Simulation summary

Formula, Space group, Method, Formation enthalpy [eV per atom]
NdIrSb, "I4_1md, No. 109", SevenNet-l3i5 (machine-learned potential), -0.78